First-principles data

Q: What does DFT-r2SCAN give for AgAl31O48 (space group R3)?
A: The bulk elastic modulus is 252 GPa.

Task: estimate the DFT-HSE06 result for KNa2CuGe3Si (space group Pmn21).
Answer: calculated energy band gap 1.2 eV

Q: What does r2SCAN+rVV10 give for rhombohedral NaSb2Te2 (space group R-3m, no. 166)?
A: The ρ is 5.64 g cm⁻³, the energy relative to competing phases is 44 meV atom⁻¹ and the E_coh is 2.73 eV per atom.

Task: estimate the DFT-HSE06 result for trigonal RbY2AsTe2 (space group P-3m1, no. 164).
Answer: calculated energy band gap 0.8 eV

Task: estimate the DFT-HSE06 result for orthorhombic Rb2PtTe2 (space group Immm, no. 71).
Answer: calculated energy band gap 1.7 eV

Task: estimate the the study of doping limits (r2SCAN, against HSE06's band edges) result for monoclinic hafnium oxide.
Answer: n-type pinning energy below the CBM -0.11 eV and p-type pinning level E_pin − E_VBM 0.92 eV

Q: What does DFT-r2SCAN give for Ti9O17 (space group Cm)?
A: The weighted surface energy γ̄ (Wulff shape) is 0.68 J/m², the Wulff area fraction of the main facet family is 44 %, the degree of flatness of the equilibrium particle shape is 1.83, the elongation of the Wulff shape is 1.32, the sphericity Ψ of the equilibrium particle shape is 0.81 and the formation energy at a particle size of 5 nm is -3.192 eV per atom.

Task: estimate the r2SCAN+rVV10 result for hexagonal Ca3MgSnTe5 (space group P63mc, no. 186).
Answer: ρ 4.85 g cm⁻³ and E_coh 3.83 eV per atom